{"formula": "RuRh2Ga3(10-10) slab", "sg": "P-3m1, trigonal", "case": "11.0 Å thick layer", "xc": "HSEsol", "remark": "doubtful: it includes the strain energy of another functional's geometry", "γ_surf [J/m²]": 2.41}
{"formula": "Cd2Zn2SSe3", "sg": "Amm2", "case": "neutral Zn vacancy (next to 4 Se), 32-atom cell, from the pure elements", "xc": "BEEF-vdW", "remark": "doubtful: it includes the strain energy of another functional's geometry", "formation energy [eV]": 2.95}
{"formula": "LaRuGe3", "sg": "I4mm", "case": "neutral La vacancy, 25-atom cell, from the pure elements", "xc": "rev-vdW-DF2", "remark": "doubtful: it includes the strain energy of another functional's geometry", "formation energy [eV]": 4.99}
{"formula": "Cr3C2", "sg": "Cmcm", "case": "W substituting for Cr (site 1 of 2), 1 in 18", "xc": "DFT-PBEsol", "substitutional energy [eV]": 0.87}
{"formula": "LaCuZnGa2(100) slab", "sg": "I-4m2, tetragonal", "case": "4.3 Å thick layer", "xc": "DFT-r2SCAN", "γ_surf [J/m²]": 1.31}
{"formula": "NaAcPb2S4", "sg": "I4/mmm, tetragonal", "xc": "BEEF-vdW", "remark": "doubtful: it includes the strain energy of another functional's geometry", "ΔEf [eV atom⁻¹]": -1.29}
{"formula": "Au5InSn6", "sg": "P-3m1, trigonal", "case": "zinc replacing tin (site 3 of 3), on 1 of 18 sublattice sites", "xc": "DFT-HSE06", "DOS within ~0.4 eV of EF [states/eV per atom]": 0.308}
{"formula": "LaCoPoO6(11-20) slab", "sg": "P312, trigonal", "case": "5.2 Å thick layer", "xc": "vdW-DF2", "highest spin moment of any atom [Bohr magnetons]": 1.185}
{"formula": "TeI4", "sg": "P-1, triclinic", "xc": "optB88-vdW", "computed largest energy gap near the Fermi level [eV]": 0.922, "computed E_gap (HOMO-LUMO) [eV]": 0.922}
{"formula": "Sr2CuGe2O7", "sg": "P-421m", "case": "(100) surface, 8.3 Å film", "xc": "DFT-r2SCAN", "γ_surf [J/m²]": 1.64}
{"formula": "Zr3Mn2Au(110) slab", "sg": "P4/mmm, tetragonal", "case": "4.5 Å thick layer", "xc": "DFT-HSE06", "workfunction [eV]": 3.36}
{"formula": "Cu2InAlTe4", "sg": "I-4, tetragonal", "case": "germanium replacing indium, on 1 of 5 sublattice sites", "xc": "DFT (LDA)", "remark": "doubtful: it includes the strain energy of another functional's geometry", "substitutional energy [eV]": 1.14}